First-principles data

the aqueous oxidation of the Ge-Ge bond of GeH(GeH3)2-GeH3 (a cluster model of germanium) by H2O2 with HF, 3 further explicit waters, etchant at 1 mol/L, its parts already together, one-step oxidation by ωB97M-V/SMD//B3LYP-D4 (remark: this method missed its lab check) => Gibbs free energy of the reactant complex relative to the separated reactants at 25 °C 20.2 kJ mol⁻¹, Gibbs energy ΔG of the post-reactive complex relative to the reactants at infinite separation (25 °C) -328.1 kJ mol⁻¹
breaking of the Hf-O bond in a cluster model of HfO2, Hf(OH)F2-OHf(OH)3, on reaction with OH⁻ in the aqueous phase, hydrolysis reaction, 3 additional explicit waters, etchant concentration 1 mol/L by LC-ωPBE-D3(BJ)/SMD//B3LYP-D4 (remark: this method missed its lab check; includes the metal's uptake of water; the metal may hold too few waters; forms with a further bridge, which can be much lower, were left out) => Gibbs free energy of the reactant complex relative to the separated reactants at 25 °C -169.6 kJ mol⁻¹, relative Gibbs free energy of the Hf–O cleavage TS at 25 °C (separated reactants = 0) -103.5 kJ mol⁻¹, Gibbs energy ΔG of the post-reactive complex relative to the reactants at infinite separation (25 °C) -117.2 kJ mol⁻¹
acid-mediated (H3O⁺) hydrolytic scission of the Si–O bond in aqueous Si(OH)3-OTi(OH)3 (a molecular model of titanium silicate), 3 additional explicit water molecules, 1 M etchant, associative mechanism by LC-ωPBE-D3(BJ)/SMD//B3LYP-D4 (remark: this method missed its lab check; includes the metal's uptake of water; the metal may hold too few waters; forms with a further bridge, which can be much lower, were left out) => Gibbs free energy of the reactant complex relative to the separated reactants at 25 °C -3.3 kJ mol⁻¹, relative Gibbs energy of TS1 (Si-O bond forming and H transfer, 25 °C, separated reactants taken as zero) 47.1 kJ mol⁻¹, Gibbs free energy change for forming the intermediate adduct from the separated reactants at 25 °C 40.2 kJ mol⁻¹, Gibbs energy of the Si–O cleavage transition state (TS2) at 25 °C measured from the reactants at infinite separation 48.0 kJ mol⁻¹, Gibbs energy ΔG of the post-reactive complex relative to the reactants at infinite separation (25 °C) 17.4 kJ mol⁻¹
aqueous reaction Si(NH2)F2-NHSiH3 + HF + H3PO4 (Si–N cleavage, silicon nitride cluster model), 3 more waters included explicitly, 1 mol dm⁻³ etchant with its components already associated, proceeds associatively by ωB97M-V/SMD//B3LYP-D4 (remark: this method missed its lab check) => Gibbs free energy of the reactant complex relative to the separated reactants at 25 °C 35.6 kJ mol⁻¹, ΔG(INT1, adduct) at 25 °C relative to separated reactants -35.9 kJ mol⁻¹, Gibbs free energy of TS2 (Si–F bond formation and 2 H transfers) relative to the separated reactants at 25 °C 2.7 kJ mol⁻¹, relative free energy at 25 °C of the adduct formed as the second intermediate, with the sum of the isolated reactants set to zero -33.8 kJ mol⁻¹, Gibbs energy ΔG of transition state 3 (involving 2 hydrogen transfers) at 25 °C referenced to the reactants at infinite separation -28.1 kJ mol⁻¹, Gibbs energy of the third reaction intermediate (adduct) minus the summed Gibbs energies of the individual reactants at 25 °C -103.7 kJ mol⁻¹
aqueous cleavage of the Si-Si bond of SiF-Si at a corner of a ten-atom cage cut from silicon and capped with H, as on a (111) face (a cluster model of silicon) by F⁻ with NH4⁺, 3 more waters included explicitly, 1 mol dm⁻³ etchant with its components already associated, proceeds associatively by ωB97M-V/C-PCM//B3LYP-D4 (remark: this method missed its lab check) => Gibbs free energy of the reactant complex relative to the separated reactants at 25 °C 39.9 kJ mol⁻¹, activation free energy from the separated reactants to the first transition state (Si–F bond formation) at 25 °C 40.0 kJ mol⁻¹, ΔG(INT1, adduct) at 25 °C relative to separated reactants 28.4 kJ mol⁻¹, Gibbs energy of the second transition state relative to the separated reactants (Si-O forms and Si-Si breaks, 25 °C) 76.7 kJ/mol, relative Gibbs energy ΔG of INT2 (bond cleaved, incoming group bound to the central atom, 25 °C, separated reactants as zero) 69.9 kJ mol⁻¹, ΔG(TS3, H transfer) vs. separated reactants at 25 °C 70.6 kJ mol⁻¹
Si–N bond cleavage in Si(NH2)2(OH)-NH2 (a silicon nitride cluster model) by HF2⁻ with NH4⁺ in aqueous solution, 3 more waters included explicitly, 1 mol dm⁻³ etchant with its components already associated, proceeds associatively by r²SCAN-D4/SMD//B3LYP-D4 (remark: this method missed its lab check) => Gibbs free energy of the reactant complex relative to the separated reactants at 25 °C -15.1 kJ mol⁻¹, activation free energy from the separated reactants to the first transition state (Si–F bond formation) at 25 °C 9.0 kJ mol⁻¹, Gibbs free energy change for forming the intermediate adduct from the separated reactants at 25 °C -46.0 kJ mol⁻¹, Gibbs energy of the Si–N cleavage transition state (TS2) at 25 °C measured from the reactants at infinite separation -24.3 kJ mol⁻¹, Gibbs energy ΔG of the post-reactive complex relative to the reactants at infinite separation (25 °C) -111.2 kJ mol⁻¹
the aqueous cleavage of the Si-O bond of Si(OH)F2-OSiH3 (a cluster model of SiO2) by acid hydrolysis with H3O⁺, 1 further explicit water, etchant at 1 mol/L, associative path by ωB97M-V/SMD//B3LYP-D4 (remark: this method missed its lab check; with so few waters the separated reactants lie too high, so the etchant seems too reactive) => Gibbs free energy of the reactant complex relative to the separated reactants at 25 °C 30.2 kJ mol⁻¹, activation free energy from the separated reactants to the first transition state (Si–O bond formation) at 25 °C 60.3 kJ mol⁻¹, ΔG(INT1, adduct) at 25 °C relative to separated reactants 57.3 kJ mol⁻¹, free energy of the hydrogen-transfer transition state TS2 with respect to the isolated reactants at 25 °C 102.1 kJ mol⁻¹, relative free energy at 25 °C of the adduct formed as the second intermediate, with the sum of the isolated reactants set to zero 81.9 kJ mol⁻¹, TS3 free energy vs. free reactants (H transfer with Si-O bond rupture, 25 °C) 82.0 kJ mol⁻¹
Si-O bond breaking by H2O, with assistance from H3PO4, in the water-solvated Si(OH)2F-OSiH3 cluster model of SiO2, 3 additional explicit water molecules, 1 M etchant, associative mechanism by LC-ωPBE-D3(BJ)/SMD//B3LYP-D4 (remark: this method missed its lab check) => Gibbs free energy of the reactant complex relative to the separated reactants at 25 °C 17.1 kJ mol⁻¹
wet-chemical oxidation of the Ge-Ge bond in the germanium model cluster GeH(GeH3)(OH)-GeH3 by aqueous H2O2 containing F⁻, 3 extra explicit H2O, preassociated etchant at 1 mol/L, concerted oxidation by r²SCAN-D4/SMD//B3LYP-D4 (remark: this method missed its lab check) => Gibbs free energy of the reactant complex relative to the separated reactants at 25 °C 16.3 kJ mol⁻¹, activation Gibbs energy ΔG‡ with respect to separated reactants, 2 Ge–O bonds forming as Ge–Ge and O–O bonds break, with 3 H transfers, 25 °C 94.2 kJ mol⁻¹, Gibbs energy ΔG of the post-reactive complex relative to the reactants at infinite separation (25 °C) -348.3 kJ mol⁻¹
breaking of the Cd-Te bond in a cluster model of CdTe, Cd(OH)(H2O)2-TeH, on reaction with OH⁻ in the aqueous phase, hydrolysis reaction, 3 additional explicit waters, etchant concentration 1 mol/L by ωB97M-V/SMD//B3LYP-D4 (remark: this method missed its lab check; a structure keeps a stray imaginary mode; includes the metal's uptake of water; the metal may hold too few waters) => Gibbs free energy of the reactant complex relative to the separated reactants at 25 °C -17.4 kJ mol⁻¹, relative Gibbs free energy of the Cd–Te cleavage TS at 25 °C (separated reactants = 0) 38.6 kJ mol⁻¹, Gibbs energy ΔG of the post-reactive complex relative to the reactants at infinite separation (25 °C) 33.0 kJ mol⁻¹
oxidation of the Si–H bond in the silicon cluster model SiH(SiH3)(OH)–H by aqueous H2O2, stepwise oxidative pathway, 1 M etchant, 3 added explicit waters by DLPNO-CCSD(T)/CBS//B3LYP-D4 plus ωB97M-V/SMD solvation (remark: this method missed its lab check) => Gibbs free energy of the reactant complex relative to the separated reactants at 25 °C 28.0 kJ mol⁻¹, Gibbs free energy change for forming the intermediate adduct from the separated reactants at 25 °C 84.4 kJ mol⁻¹, G(TS2) − G(separated reactants) for H–O bond making, Si–H and O–O bond breaking and H transfer at 25 °C 123.9 kJ mol⁻¹, Gibbs energy ΔG of the post-reactive complex relative to the reactants at infinite separation (25 °C) -432.3 kJ mol⁻¹
the aqueous cleavage of the Si-O bond of SiH2(GeH3)-OH (a cluster model of SiGe) by water (helped by H3PO4), 3 further explicit waters, etchant at 1 mol/L, associative path by ωB97M-V/C-PCM//B3LYP-D4 (remark: this method missed its lab check) => Gibbs free energy of the reactant complex relative to the separated reactants at 25 °C 20.0 kJ mol⁻¹, Gibbs free energy change for forming the intermediate adduct from the separated reactants at 25 °C 70.5 kJ mol⁻¹, Gibbs energy ΔG of the post-reactive complex relative to the reactants at infinite separation (25 °C) 19.0 kJ mol⁻¹
ClO⁻-mediated Ge–Ge bond oxidation of the Ge model cluster GeH2(OH)–GeH3 in water, stepwise oxidative pathway, 1 M etchant, 3 added explicit waters by PBE0-D3(BJ)/SMD//B3LYP-D4 (remark: this method missed its lab check) => Gibbs free energy of the reactant complex relative to the separated reactants at 25 °C 20.9 kJ mol⁻¹, Gibbs free energy change for forming the intermediate adduct from the separated reactants at 25 °C 37.1 kJ mol⁻¹, Gibbs energy of the second transition state relative to the separated reactants (Ge-O forms, Ge-Ge breaks and O-Cl breaks, 25 °C) 79.5 kJ/mol, Gibbs energy ΔG of the post-reactive complex relative to the reactants at infinite separation (25 °C) -320.7 kJ mol⁻¹
aqueous cleavage of the Ti-N bond of Ti(OOH)(OH)2-NHTi(OH)3 (a cluster model of titanium nitride in peroxide) by H3PO4, extra explicit waters: 3, etchant: 1 M, path: new group binds to the metal first by ωB97M-V/C-PCM//B3LYP-D4 (remark: this method missed its lab check; includes the metal's uptake of water; the metal may hold too few waters; forms with a further bridge, which can be much lower, were left out) => Gibbs free energy of the reactant complex relative to the separated reactants at 25 °C -51.0 kJ mol⁻¹, activation free energy from the separated reactants to the first transition state (Ti–O bond formation) at 25 °C -11.5 kJ mol⁻¹, Gibbs energy with respect to the infinitely separated reactants of the intermediate with the bond intact and a new group other than water coordinated to the metal at 25 °C -57.3 kJ mol⁻¹, Gibbs free energy of TS2 (Ti–N bond cleavage with H transfer) relative to the separated reactants at 25 °C -26.5 kJ mol⁻¹, Gibbs energy ΔG of the post-reactive complex relative to the reactants at infinite separation (25 °C) -137.8 kJ mol⁻¹
wet chemical oxidation of the Si-Si bond in silicon (cluster model Si(SiH3)F2-SiH3) by aqueous HO2⁻, stepwise oxidative pathway, 1 M etchant, 2 added explicit waters by ωB97M-V/SMD//B3LYP-D4 (remark: this method missed its lab check) => Gibbs free energy of the reactant complex relative to the separated reactants at 25 °C 21.6 kJ mol⁻¹, Gibbs free energy change for forming the intermediate adduct from the separated reactants at 25 °C -44.7 kJ mol⁻¹, Gibbs free energy of TS2 (Si–O formation, Si–Si and O–O cleavage, H transfer) relative to the separated reactants at 25 °C -17.0 kJ mol⁻¹, Gibbs energy ΔG of the post-reactive complex relative to the reactants at infinite separation (25 °C) -595.7 kJ mol⁻¹
Si–H bond cleavage in the silicon cluster model Si(SiH3)2(OH)-H by NH2O⁻ in aqueous solution, 3 additional explicit water molecules, 1 M etchant, associative mechanism by DLPNO-CCSD(T)/CBS//B3LYP-D4 plus ωB97M-V/SMD solvation (remark: this method missed its lab check) => Gibbs free energy of the reactant complex relative to the separated reactants at 25 °C -20.9 kJ mol⁻¹, relative Gibbs energy of TS1 (Si-O bond forming and H transfer, 25 °C, separated reactants taken as zero) 13.1 kJ mol⁻¹, Gibbs free energy change for forming the intermediate adduct from the separated reactants at 25 °C -9.9 kJ mol⁻¹, G_TS2 − ΣG(isolated reactants) at 25 °C (cleavage of the Si–H bond accompanied by 2 H transfers) 45.0 kJ mol⁻¹, Gibbs energy ΔG of the post-reactive complex relative to the reactants at infinite separation (25 °C) -88.5 kJ mol⁻¹
the aqueous cleavage of the Si-O bond of Si(OSiH3)(OH)2-OH (a cluster model of SiO2) by HF with H3O⁺, 3 further explicit waters, etchant at 1 mol/L, its parts already together, associative path by ωB97M-V/SMD//B3LYP-D4 (remark: this method missed its lab check) => Gibbs free energy of the reactant complex relative to the separated reactants at 25 °C 23.5 kJ mol⁻¹
SiH2(SiH3)-H + H2O (aqueous Si–H cleavage, H3PO4-assisted, Si cluster model), explicit solvation by 3 extra waters, 1 molar etchant, direct channel, not via an adduct by ωB97M-V/C-PCM//B3LYP-D4 (remark: this method missed its lab check) => Gibbs free energy of the reactant complex relative to the separated reactants at 25 °C 39.5 kJ mol⁻¹, Gibbs energy of activation Δ‡G from separated reactants (silicon–oxygen bond formation, silicon–hydrogen bond cleavage and 3 hydrogen transfers, T = 25 °C) 146.8 kJ mol⁻¹, Gibbs energy ΔG of the post-reactive complex relative to the reactants at infinite separation (25 °C) -25.6 kJ mol⁻¹
Si-Si bond cleavage in SiH(SiH3)2-SiH3 (a cluster model of silicon) by HF2⁻ in aqueous solution, 1 extra explicit H2O, 1 M etchant, associative mechanism by DLPNO-CCSD(T)/CBS//B3LYP-D4 plus ωB97M-V/SMD solvation (remark: this method missed its lab check; with so few waters the separated reactants lie too high, so the etchant seems too reactive) => Gibbs free energy of the reactant complex relative to the separated reactants at 25 °C 35.4 kJ mol⁻¹, activation free energy from the separated reactants to the first transition state (Si–F bond formation) at 25 °C 78.6 kJ mol⁻¹, ΔG(INT1, adduct) at 25 °C relative to separated reactants 73.3 kJ mol⁻¹, relative Gibbs energy ΔG of INT2 (bond cleaved, incoming group bound to the central atom, 25 °C, separated reactants as zero) 112.0 kJ mol⁻¹, Gibbs energy ΔG of the post-reactive complex relative to the reactants at infinite separation (25 °C) -40.7 kJ mol⁻¹
Mo-O bond breaking by H2SO4(aq) in MoO3 modeled as a MoO2(OH)-OMoO2OH cluster, with 3 extra waters treated explicitly, 1 mol L⁻¹ preassembled etchant, metal first coordinates the incoming group by ωB97M-V/C-PCM//B3LYP-D4 (remark: this method missed its lab check; includes the metal's uptake of water; the metal may hold too few waters; forms with a further bridge, which can be much lower, were left out) => Gibbs free energy of the reactant complex relative to the separated reactants at 25 °C -15.3 kJ mol⁻¹, activation free energy from the separated reactants to the first transition state (Mo–O bond formation) at 25 °C -27.4 kJ mol⁻¹, free energy of intermediate 1 (bond not yet cleaved, new ligand other than water bound to the metal) at 25 °C with respect to the separated reactants -43.4 kJ mol⁻¹, free energy of the hydrogen-transfer transition state TS2 with respect to the isolated reactants at 25 °C -14.0 kJ mol⁻¹, Gibbs free energy of the second intermediate (bond intact, new non-water ligand on the metal) relative to the separated reactants at 25 °C -13.4 kJ mol⁻¹, G(TS3, Mo-O breaking) − ΣG(isolated reactants) at 25 °C 7.2 kJ mol⁻¹
the aqueous cleavage of the In-As bond of In(OH)2(H2O)-AsH2 (a cluster model of InAs) by acid hydrolysis with H3O⁺, 1 further explicit water, etchant at 1 mol/L, hydrolysis by ωB97M-V/C-PCM//B3LYP-D4 (remark: this method missed its lab check; includes the metal's uptake of water; the metal may hold too few waters; with so few waters the separated reactants lie too high, so the etchant seems too reactive) => Gibbs free energy of the reactant complex relative to the separated reactants at 25 °C -81.4 kJ mol⁻¹, Gibbs energy of TS1 with respect to the separated reactants at 25 °C, step with 3 H transfers 60.7 kJ mol⁻¹, G_rel of the intermediate (bond retained, no new ligand but H₂O on the metal, T = 25 °C, isolated reactants as zero) 0.5 kJ mol⁻¹, Gibbs energy ΔG of the post-reactive complex relative to the reactants at infinite separation (25 °C) 9.1 kJ mol⁻¹
aqueous-phase reaction of the OH⁻ anion with the cyclic silicon nitride cluster Si(NH2)2NH(SiH2NH)3 that breaks the Si–N bond of Si(NH2)2-NH, 3 additional explicit water molecules, 1 M etchant, associative mechanism by ωB97M-V/SMD//B3LYP-D4 (remark: this method missed its lab check) => Gibbs free energy of the reactant complex relative to the separated reactants at 25 °C 28.7 kJ mol⁻¹, activation free energy from the separated reactants to the first transition state (Si–O bond formation) at 25 °C 61.9 kJ mol⁻¹, Gibbs free energy change for forming the intermediate adduct from the separated reactants at 25 °C 27.1 kJ mol⁻¹, Gibbs free energy of TS2 (Si–N bond cleavage with H transfer) relative to the separated reactants at 25 °C 73.7 kJ mol⁻¹, Gibbs energy ΔG of the post-reactive complex relative to the reactants at infinite separation (25 °C) -22.0 kJ mol⁻¹
NH3-promoted aqueous hydrolysis of Si(OH)3-H at the Si-H bond, 3 additional explicit water molecules, 1 M etchant, associative mechanism by ωB97M-V/SMD//B3LYP-D4 (remark: this method missed its lab check) => Gibbs free energy of the reactant complex relative to the separated reactants at 25 °C 22.2 kJ mol⁻¹, relative Gibbs energy of TS1 (Si-O bond forming and H transfer, 25 °C, separated reactants taken as zero) 53.8 kJ mol⁻¹, ΔG(INT1, adduct) at 25 °C relative to separated reactants 44.6 kJ mol⁻¹, Gibbs energy of the Si–H cleavage transition state (TS2) at 25 °C measured from the reactants at infinite separation 76.8 kJ mol⁻¹, relative Gibbs energy ΔG of INT2 (bond cleaved, incoming group bound to the central atom, 25 °C, separated reactants as zero) 46.2 kJ mol⁻¹, ΔG(TS3, H transfer) vs. separated reactants at 25 °C 47.9 kJ mol⁻¹
the aqueous cleavage of the Si-O bond of Si(OH)3-OSi(NH2)3 (a cluster model of silicon oxynitride) by F⁻, 3 further explicit waters, etchant at 1 mol/L, associative path by r²SCAN-D4/SMD//B3LYP-D4 (remark: this method missed its lab check) => Gibbs free energy of the reactant complex relative to the separated reactants at 25 °C 3.5 kJ mol⁻¹, activation free energy from the separated reactants to the first transition state (Si–F bond formation) at 25 °C 40.9 kJ mol⁻¹, Gibbs free energy change for forming the intermediate adduct from the separated reactants at 25 °C 29.1 kJ mol⁻¹, Gibbs energy of the Si–O cleavage transition state (TS2) at 25 °C measured from the reactants at infinite separation 49.2 kJ mol⁻¹, Gibbs energy ΔG of the post-reactive complex relative to the reactants at infinite separation (25 °C) 15.2 kJ mol⁻¹
Ge-Si bond oxidation by H2O2 + NH3 in water (SiGe, cluster model GeH(SiH3)(OH)-SiH3), stepwise oxidation by 1 molar preassociated etchant with 3 added explicit waters by ωB97M-V/C-PCM//B3LYP-D4 (remark: this method missed its lab check) => Gibbs free energy of the reactant complex relative to the separated reactants at 25 °C 25.5 kJ mol⁻¹, relative Gibbs energy of TS1 (Si-O bond forming and H transfer, 25 °C, separated reactants taken as zero) 57.9 kJ mol⁻¹, intermediate Gibbs free energy w.r.t. reactants at infinite separation (unbroken bond, 25 °C) 39.5 kJ mol⁻¹, Gibbs energy of the second transition state relative to the separated reactants (Ge-O forms, Ge-Si breaks, O-O breaks and 2 H transfers, 25 °C) 62.7 kJ/mol, Gibbs energy ΔG of the post-reactive complex relative to the reactants at infinite separation (25 °C) -418.0 kJ mol⁻¹
breaking of the Ga-N bond in a cluster model of GaN, GaF2(H2O)-NHGa(OH)2(H2O), on reaction with OH⁻ in the aqueous phase, hydrolysis reaction, 3 additional explicit waters, etchant concentration 1 mol/L by ωB97M-V/SMD//B3LYP-D4 (remark: this method missed its lab check; includes the metal's uptake of water; the metal may hold too few waters; forms with a further bridge, which can be much lower, were left out) => Gibbs free energy of the reactant complex relative to the separated reactants at 25 °C -59.2 kJ mol⁻¹, relative Gibbs free energy of the Ga–N cleavage TS at 25 °C (separated reactants = 0) -6.7 kJ mol⁻¹, Gibbs energy ΔG of the post-reactive complex relative to the reactants at infinite separation (25 °C) -70.2 kJ mol⁻¹
the aqueous cleavage of the Si-O bond of Si(CH3)(OH)2-OSiH3 (a cluster model of a low-k organosilicate) by HF with H3PO4, 3 further explicit waters, etchant at 1 mol/L, its parts already together, associative path by LC-ωPBE-D3(BJ)/SMD//B3LYP-D4 (remark: this method missed its lab check) => Gibbs free energy of the reactant complex relative to the separated reactants at 25 °C 20.7 kJ mol⁻¹
Si(SiH3)3-H + HO2⁻ reaction (aqueous Si-H oxidation, cluster model of Si), multistep oxidation, 1 extra explicit water, 1 M etchant by ωB97M-V/C-PCM//B3LYP-D4 (remark: this method missed its lab check; with so few waters the separated reactants lie too high, so the etchant seems too reactive) => Gibbs free energy of the reactant complex relative to the separated reactants at 25 °C 17.6 kJ mol⁻¹, Gibbs free energy change for forming the intermediate adduct from the separated reactants at 25 °C -4.7 kJ mol⁻¹, Gibbs energy ΔG of the post-reactive complex relative to the reactants at infinite separation (25 °C) -417.3 kJ mol⁻¹
Si-H bond oxidation by H2O2 in water (SiGe cluster model SiH(GeH3)(OH)-H), stepwise oxidative pathway, 1 M etchant, 3 added explicit waters by PBE0-D3(BJ)/SMD//B3LYP-D4 (remark: this method missed its lab check) => Gibbs free energy of the reactant complex relative to the separated reactants at 25 °C 18.1 kJ mol⁻¹, Gibbs free energy change for forming the intermediate adduct from the separated reactants at 25 °C 75.8 kJ mol⁻¹, G(TS2) − G(separated reactants) for H–O bond making, Si–H and O–O bond breaking and H transfer at 25 °C 106.2 kJ mol⁻¹, Gibbs energy ΔG of the post-reactive complex relative to the reactants at infinite separation (25 °C) -426.4 kJ mol⁻¹
Si-N bond breaking in silicon nitride (modeled by the cluster Si(NH2)(OH)2-NH2) by an aqueous F⁻/NH4⁺ etchant, 3 more waters included explicitly, 1 mol dm⁻³ etchant with its components already associated, proceeds associatively by PBE0-D3(BJ)/SMD//B3LYP-D4 (remark: this method missed its lab check) => Gibbs free energy of the reactant complex relative to the separated reactants at 25 °C 13.5 kJ mol⁻¹, activation free energy from the separated reactants to the first transition state (Si–F bond formation) at 25 °C 40.3 kJ mol⁻¹, ΔG(INT1, adduct) at 25 °C relative to separated reactants 26.6 kJ mol⁻¹, relative free energy at 25 °C of the adduct formed as the second intermediate, with the sum of the isolated reactants set to zero -17.7 kJ mol⁻¹, G(TS3, Si-N breaking) − ΣG(isolated reactants) at 25 °C 7.9 kJ mol⁻¹, Gibbs energy ΔG of the post-reactive complex relative to the reactants at infinite separation (25 °C) -50.2 kJ mol⁻¹
aqueous Si(SiH3)3–Cl + H2O reaction (Si–Cl cleavage, cluster model of Si following a halogen etch), direct reaction in pure water with 6 more waters included explicitly, no intermediate adduct by ωB97M-V/SMD//B3LYP-D4 (remark: this method missed its lab check) => Gibbs free energy of the reactant complex relative to the separated reactants at 25 °C 21.6 kJ mol⁻¹, free energy of activation (ΔG‡) measured from the separate reactants for Si-Cl bond rupture accompanied by Si-O bond formation and hydrogen transfer at 25 °C 31.7 kJ mol⁻¹, Gibbs energy ΔG of the post-reactive complex relative to the reactants at infinite separation (25 °C) 3.1 kJ mol⁻¹
breaking of the Si-Ge bond in a cluster model of SiGe, SiH(GeH3)(OH)-GeH3, on reaction with NH2O⁻ in the aqueous phase, 3 additional explicit water molecules, 1 M etchant, associative mechanism by ωB97M-V/SMD//B3LYP-D4 (remark: this method missed its lab check) => Gibbs free energy of the reactant complex relative to the separated reactants at 25 °C -25.6 kJ mol⁻¹, relative Gibbs energy of TS1 (Si-O bond forming and H transfer, 25 °C, separated reactants taken as zero) 11.6 kJ mol⁻¹, ΔG(INT1, adduct) at 25 °C relative to separated reactants -15.2 kJ mol⁻¹, Gibbs energy of the Si–Ge cleavage transition state (TS2) at 25 °C measured from the reactants at infinite separation -11.4 kJ mol⁻¹, relative Gibbs energy ΔG of INT2 (bond cleaved, incoming group bound to the central atom, 25 °C, separated reactants as zero) -29.9 kJ mol⁻¹, ΔG(TS3, H transfer) vs. separated reactants at 25 °C -16.0 kJ mol⁻¹